amorphous HfO2 with 6.7 OH per nm², O atom (bonded to C, and to Hf of the surface) of intact adsorbed HCOOH, coverage 0.84 per nm² by r²SCAN ΔSCF on r²SCAN+rVV10 geometries (remark: not checked against measurements; one small patch, and a learned potential made the glass; at best metastable, as a reacted form is lower) => initial-state part of the O 1s shift (relative to O bonded to C in gaseous HCOOH) 0.49 eV
α-quartz SiO<sub>2</sub>(0001) surface at a geminal hydroxyl coverage of 9.7 nm⁻², O atom (bonded to O and Si of the surface) of adsorbed atomic O, coverage 0.70 per nm² by r²SCAN ΔSCF on r²SCAN+rVV10 geometries (remark: not checked against measurements; at best metastable, as a reacted form is lower; a bond of the surface opens) => initial-state part of the O 1s shift (relative to O bonded to 2 H in gaseous H2O) 2.06 eV